Crystal  Space group  Case  Functional  Remark  Result
splitting of chemisorbed CH3C(CH3)NH into adsorbed CH3C(CH3)N and a hydrogen adatom on Al-terminated Al3Ta(110)  -  -  harmonic transition-state theory on r²SCAN+rVV10//rev-vdW-DF2  the same calculation in rev-vdW-DF2 missed its lab check on barriers; a structure isn't fully relaxed; the program warned about an electronic state; a lower minimum than the products' lies just after the saddle  lg(k_rev/s⁻¹) at 300 °C, site-normalised, unit coverages 2.4
Mo  Im-3m  in shear on (112) along [11-1], other stresses relaxed  r2SCAN  -  interatomic distance of the Mo-Mo neighbours stretched most by the load at 0% strain in shear 2.729 Å; interatomic distance of the Mo-Mo neighbours stretched most by the load at 1.4% strain in shear 2.746 Å; interatomic distance of the Mo-Mo neighbours stretched most by the load at 3.5% strain in shear 2.773 Å; interatomic distance of the Mo-Mo neighbours stretched most by the load at 7% strain in shear 2.824 Å; interatomic distance of the Mo-Mo neighbours stretched most by the load at 10.5% strain in shear 2.881 Å; interatomic distance of the Mo-Mo neighbours stretched most by the load at 14% strain in shear 2.940 Å
amorphous ternary oxide containing gallium and zinc in a mole ratio of 1 to 2  -  Zn atom (neighbours O at 1.95, 1.96, 2.02 and 2.10 Å; H at 1.86 Å; nearest metal Zn at 2.88 Å; 1.86 Å from the defect) at interstitial H (charge 0; as H on metal; nearest metals Zn at 1.9 Å, Zn at 1.9 Å, Zn at 2.8 Å, Ga at 2.9 Å and Ga at 3.4 Å)  HSE06 on r²SCAN geometries  a learned potential made the glass; the structure isn't a minimum in HSE06; this form is never the stable one in HSE06  site-projected s spin magnetisation (PAW sphere) -0.008 electrons; p-orbital spin population in the atom's PAW sphere 0.005 electrons; n_d↑ − n_d↓ in the atom's PAW sphere 0.044 electrons
amorphous InGaZnO4  -  Ga atom (bonded to 4 O; 3.60 Å from the defect) at interstitial H (charge +1; as a hydroxyl; nearest metals Zn at 2.2 Å, In at 2.5 Å, In at 2.6 Å, Ga at 2.6 Å and In at 2.7 Å)  HSE06 on r²SCAN geometries  such values missed their lab check; a learned potential made the glass  ⁷¹Ga NMR quadrupolar coupling parameter C_Q -8.9 MHz
fluorinated monoclinic ZrO2(-111), with 18.0 F per nm²  -  etch step *ZrF5 + HF(g) → *ZrF5-F + H (on 1 O) (HF splitting its H-F bond), 1.33 nm² cell  r²SCAN+rVV10  the surface is metastable, as it has a lower form  highest occupied level of the slab relative to the vacuum level before reaction -9.63 eV; LUMO level of the slab before the etch step (E_vac = 0) -4.92 eV; Δμ_⊥ per cell (initial surface → TS, outward positive) -0.15 e Å
surface reaction CH2C(O)O_ads → CHC(O)O_ads + H_ads on single-crystal Rh(111)  -  -  r²SCAN+rVV10//rev-vdW-DF2  not checked against measurements; the slab's lower magnetic state isn't used  reaction energy for separately adsorbed reactants and products 0.34 eV
gas-phase bond cleavage in C2F4⁻ yielding C2F3 + F⁻  -  parent molecule: tetrafluoroethylene  ωB97M-V//ωB97X-D3(BJ)  not checked against measurements; the ion is at best metastable  energy of dissociation at 0 K 2.13 eV
bare Co(0001)  -  reaction [C5H7O2]* + MoO2Cl2 → Cl* + [C5H7O2]MoO2Cl* at a full inhibitor layer of acetylacetone (enol) (bound by Hacac → C5H7O2* + ½ H2; 2.7 per nm²), 1.47 nm² cell  rev-vdW-DF2//r²SCAN+rVV10  not checked against measurements; a structure isn't fully relaxed; from a constrained structure, not a true saddle  transition-state energy relative to the separated reactants 0.05 eV